Simulation summary

* free-standing (001) slab of polar orthorhombic (Pca21) HfO2 with 6 cation layers, polar axis c, 1×2 cell, with 2 × (OH⁻ added on the positive face and H⁺ added on the negative face), doped with 1 La for Hf and 1 interstitial H per 52 Å² cell, dopants in the outermost cation layer at the polarization's positive face: PBEsol on r2SCAN+rVV10 geometries (remark: not checked against measurements; includes a lasting rearrangement of the host; sensitive to the arrangement of H) change on doping in the vacuum-level step (polarization's positive face minus polarization's negative face) -0.40 eV